Task: estimate the DFT (r2SCAN) result for HgAsP (R3m).
Answer: enthalpy of formation 0.04 eV atom⁻¹

Task: estimate the SCAN+rVV10 result for Mo3 O12 W1 (Cm, monoclinic) (remark: doubtful: it includes the strain energy of another functional's geometry).
Answer: enthalpy of formation -2.15 eV atom⁻¹

Q: What does r2SCAN+D3(BJ)-ATM give for Nb1 Sb1 V1 Zr1 (I4/mmm, tetragonal)?
A: The enthalpy of formation is -0.20 eV atom⁻¹.

Q: What does PET-OMat-S (machine-learned potential) give for Ge2 Ir2 Nb1 (I4/mmm, tetragonal)?
A: The enthalpy of formation is -0.07 eV atom⁻¹.

Task: estimate the OFR2 result for Ge1 In4 Ti5 (P4/mmm, tetragonal) (remark: doubtful: it includes the strain energy of another functional's geometry).
Answer: enthalpy of formation -0.28 eV atom⁻¹

Q: What does r2SCAN+D3(BJ) give for Br2 O1 V1 (Immm, orthorhombic) (ferromagnetic)?
A: The enthalpy of formation is -1.74 eV atom⁻¹.

Task: estimate the DFT (LDA) result for Rh3 V1 (Pm-3m, cubic).
Answer: enthalpy of formation -0.39 eV atom⁻¹

Task: estimate the DFT (PBEsol) result for Fe1 Pt2 Zn1 (P4/mmm, tetragonal).
Answer: enthalpy of formation -0.38 eV atom⁻¹

Task: estimate the DFT (PBEsol) result for Fe2 Nb1 Zr2 (Immm, orthorhombic).
Answer: enthalpy of formation -0.19 eV atom⁻¹

Task: estimate the hybrid DFT (HSE06) result for ZnHf4In5 (P4/mmm).
Answer: enthalpy of formation -0.13 eV atom⁻¹

Q: What does optB88-vdW give for Mo1 S6 W2 (P-6m2, hexagonal) (remark: doubtful: it includes the strain energy of another functional's geometry)?
A: The enthalpy of formation is -1.04 eV atom⁻¹.

Q: What does WC give for Sr3Ga3Ge2TaO14 (P321) (remark: doubtful: it includes the strain energy of another functional's geometry)?
A: The enthalpy of formation is -2.45 eV atom⁻¹.